Simulation summary

| formula | space group | case | functional | remark | result |
|---|---|---|---|---|---|
| α-cristobalite SiO₂(101) slab bearing 4.9 single silanols (≡Si-OH) per square nanometer of surface | - | band of the rock of CH3 bonded to Si (mixed with the antisymmetric Si-C stretch of CH3 bonded to Si; the 3rd highest in wavenumber of 3 such; one mode per cell) at the reacting site after the step O-H* + SiMe3(OMe) → O-SiMe2(OMe)* + CH4, computational cell 1.6 nm² in area | r2SCAN+rVV10 | such values missed their lab check in r2SCAN+rVV10; the product may have lower forms; less sure, as it couples to atoms that were held | ν̃_harm 692 cm⁻¹; ν̃_harm with H replaced by ²H 551 cm⁻¹ |
| o-HfO₂ | #29 | substitutional Y on the Hf site (YHf), charge 0, spin 1/2, about C1 symmetry, nucleus: Hf with 7 O at 2.03 to 2.25 Å, 2.25 Å from the atom with the most spin | PBEsol on HSE06 geometries | a lower, rearranged state exists; the defect's images may have set the spin's place; the electron may be partly the host's own; the isotropic part lacks core polarization | isotropic hyperfine coupling constant of ¹⁷⁷Hf -7.34 MHz; axial part (A∥ − A_iso)/2 of the ¹⁷⁷Hf hyperfine tensor 0.43 MHz |